{"formula": "ZrSr4N4", "sg": "P-1", "case": "gap: G0W0, wavelength: 589, thickness: 500", "xc": "r²SCAN with independent particles and G0W0's gap, at long wavelengths", "static refractive index in the independent-particle approximation": 2.34, "long-wavelength birefringence in the independent-particle approximation": 0.060}
{"formula": "CuSm2CsSe4", "sg": "Cmcm", "case": "gap: HSE06, wavelength: 589, thickness: 500", "xc": "r²SCAN with independent particles and HSE06's gap, at long wavelengths", "static refractive index in the independent-particle approximation": 2.50, "long-wavelength birefringence in the independent-particle approximation": 0.131}
{"formula": "BaMgPF", "sg": "P4/nmm", "case": "gap: HSE06, wavelength: 415, thickness: 500", "xc": "r²SCAN with independent particles and HSE06's gap, at long wavelengths", "static refractive index in the independent-particle approximation": 2.32, "long-wavelength birefringence in the independent-particle approximation": 0.069}
{"formula": "SnZrO4", "sg": "Cmmm", "case": "gap: HSE06, wavelength: 589, thickness: 500", "xc": "r²SCAN with independent particles and HSE06's gap, at long wavelengths", "static refractive index in the independent-particle approximation": 1.99, "long-wavelength birefringence in the independent-particle approximation": 0.116}
{"formula": "Pb2P2O7", "sg": "P-1", "case": "gap: HSE06, wavelength: 589, thickness: 500", "xc": "r²SCAN with independent particles and HSE06's gap, at long wavelengths", "static refractive index in the independent-particle approximation": 1.86, "long-wavelength birefringence in the independent-particle approximation": 0.021}
{"formula": "MgZnO2", "sg": "P3m1", "case": "gap: HSE06, wavelength: 589, thickness: 500", "xc": "r²SCAN with independent particles and HSE06's gap, at long wavelengths", "static refractive index in the independent-particle approximation": 1.77, "long-wavelength birefringence in the independent-particle approximation": 0.001}
{"formula": "AlMgLiF6", "sg": "P321", "case": "gap: HSE06, wavelength: 589, thickness: 500", "xc": "r²SCAN with independent particles and HSE06's gap, at long wavelengths", "static refractive index in the independent-particle approximation": 1.38, "long-wavelength birefringence in the independent-particle approximation": 0.006}
{"formula": "Sc4Ti3O12", "sg": "P-1", "case": "gap: HSE06, wavelength: 589, thickness: 500", "xc": "r²SCAN with independent particles and HSE06's gap, at long wavelengths", "static refractive index in the independent-particle approximation": 2.19, "long-wavelength birefringence in the independent-particle approximation": 0.073}
{"formula": "PtGeS", "sg": "Pca21", "case": "gap: HSE06, wavelength: 589, thickness: 500", "xc": "r²SCAN with independent particles and HSE06's gap, at long wavelengths", "static refractive index in the independent-particle approximation": 3.84, "long-wavelength birefringence in the independent-particle approximation": 0.029}
{"formula": "BiZn2FeTi2P6O24", "sg": "R3", "case": "gap: own, wavelength: 589, thickness: 500", "xc": "r²SCAN+U with independent particles and r²SCAN+U's gap, at long wavelengths", "static refractive index in the independent-particle approximation": 1.94, "long-wavelength birefringence in the independent-particle approximation": 0.007}
{"formula": "ordered Cd0.5Zn0.5Te", "sg": "I-42d", "case": "gap: HSE06, wavelength: 589, thickness: 500", "xc": "r²SCAN with independent particles and HSE06's gap, at long wavelengths", "static refractive index in the independent-particle approximation": 2.71, "long-wavelength birefringence in the independent-particle approximation": 0.017}
{"formula": "NiCs2O2", "sg": "I4/mmm", "case": "gap: HSE06, wavelength: 589, thickness: 500", "xc": "r²SCAN+U with independent particles and HSE06's gap, at long wavelengths", "static refractive index in the independent-particle approximation": 1.76, "long-wavelength birefringence in the independent-particle approximation": 0.226}